rhombohedral Na₃Au₃Sb₂ (R3̄m); DFT (PBE); ΔEf -0.38 eV per atom
triclinic ordered GaSe₀.₈₇₅S₀.₁₂₅ (P1), neutral gallium vacancy (site 3 of 8), 32-atom supercell; PBE+D3(BJ); average outward movement of the atoms coordinating the defect site -0.262 angstrom; maximum host-atom displacement Δr_max 1.260 angstrom
(111) cubic SnF₂ surface (Fm3̄m), film thickness 13.4 Å; HSE06@PBE; valence band maximum below the vacuum level 6.28 eV
(100) orthorhombic MoPtNi surface (Imm2), film thickness 6.7 Å; DFT-LDA; electronic density of states near the Fermi level (within about 0.2 eV) 1.113 states/eV per atom
HfZrSn2O8 (Pmm2); DFT (PBEsol) (remark: doubtful: two programs disagree under PBEsol); directionally averaged hole effective mass (harmonic mean) 4.514 m_0
trigonal Al₂GaN₃ (P3m1), cadmium substituting for aluminum (site 1 of 4), 1 in every 16 substituted; DFT (PBEsol) (remark: doubtful); total spin magnetic moment of the cell 0.375 μB; maximum atom-resolved spin moment 0.081 μB
(100) orthorhombic PtPdGe₂ surface (Pmn2₁), film thickness 7.4 Å; DFT (PBE); mean distance to the closest neighbouring atom 2.494 angstrom; distance between the top and bottom atomic planes of the slab 5.637 angstrom; shortest interatomic distance 2.457 angstrom
VMn (Pm-3m), (110) surface, 8.0 Å film; DFT (PBE) (remark: doubtful); electronic density of states near the Fermi level (within about 0.2 eV) 1.022 states/eV per atom
tetragonal RhPt (P4/mmm), neutral platinum vacancy, Rh-rich limit, 32-atom supercell; PET-OMat-S (machine-learned potential); energy of formation 1.40 eV
monoclinic K₂GeAs₂ (C2/c), tin substituting for arsenic, 1 in every 12 substituted; DFT (PBE); ΔE_sub 1.15 eV
tetragonal YOI (P4/nmm); PBE+D3(BJ); ΔEf -2.96 eV per atom
(100) orthorhombic MgFeF₄ surface (Cmmm), film thickness 13.3 Å; DFT-LDA; maximum atom-resolved spin moment 3.396 μB
trigonal IrRh₂ (P3̄m1), (0001) biaxial strain ε = -1.6% (a {111} plane of the underlying cubic structure); PW91; electronic density of states near the Fermi level (within about 0.4 eV) 1.232 states/eV per atom
monoclinic PdCu₄Al₄Sn (Cm); DFT (PBEsol); electronic density of states near the Fermi level (within about 0.4 eV) 0.221 states/eV per atom
SnSi7Ge8 (P1), Sb substituting for Si (site 2 of 7), 1 in 14; DFT (PBE); unit-cell parameter a 4.058 angstrom; b lattice parameter 6.962 angstrom; lattice parameter c 14.05 angstrom; mean dopant–neighbour distance over the 4 closest atoms 2.684 angstrom; lattice volume change on a per-atom basis 2.430 %
Ti₃SnS₈, bismuth substituting for titanium in a sheet, 1 in every 9 substituted; r2SCAN meta-GGA; calculated width of the largest electronic gap close to EF 0.394 eV; calculated electronic gap between occupied and empty levels 0.000 eV